Calculated properties

| Crystal | Symmetry | Functional | Total magnetic moment per atom [μ_B/atom] |
|---|---|---|---|
| HoFe3Zn2 | P6/mmm | r2SCAN | 1.79 |